Simulation summary

CH2 on CO/Rh(111) at a precoverage of 9.9 CO/nm², surface cell area 1.01 nm² by rev-vdW-DF2 → shortest C–Rh bond length between adsorbate and surface 2.03 Å, d_C–H of the adsorbed species 1.10 Å